Computed values

At the AM05 level, Al5 As2 P1 Sb2 (Cm) (remark: doubtful: it includes the strain energy of another functional's geometry) shows a ΔE_f of -0.27 eV/atom.
According to r2SCAN+SOC, Ga1 In2 Mg3 (Cmmm) has a DOS near E_F (about ±0.4 eV) of 0.344 states/eV per atom.
According to r2SCAN+rVV10, Al16 Co1 Rh15 (Fm-3m) has a DOS near E_F (about ±0.4 eV) of 0.305 states/eV per atom.
According to SOGGA, HfIr2Ga (Fmmm) has a DOS near E_F (about ±0.4 eV) of 0.230 states/eV per atom.
At the LDA level, Mg2 Pb3 S8 Sn3 (Cm) (remark: doubtful: it includes the strain energy of another functional's geometry) shows a ΔE_f of -0.91 eV/atom.
At the r2SCAN+rVV10 level, a neutral Se vacancy in Co1 Rb2 Se2 (Ibam) (supercell size: 30 atoms, reference: pure elements) (remark: not the ground state; doubtful: it includes the strain energy of another functional's geometry) shows an E_form of 3.16 eV.
At the GGA-PBEsol level, P substituting for Se in MgZn2SSe2 (I-4m2) (1 in 10) shows a total spin magnetic moment of the cell of 1 Bohr magnetons and a largest single-site spin moment (m_max) of 0.325 Bohr magnetons.
At the HSE level, a neutral B interstitial in B6 Mo1 Zr2 (P6/mmm) (27-atom simulation cell) shows a DOS near E_F (about ±0.4 eV) of 0.289 states/eV per atom.